DFT results

With G0W0@r2SCAN (with r2SCAN's spin-orbit coupling added), we obtain for monoclinic Ga(SO$_{4}$)F (C2/c, monoclinic) a calculated minimum direct band gap (G0W0+SOC) of 8.41 eV and a calculated difference between the direct and fundamental band gaps (G0W0+SOC) of 0.00 eV.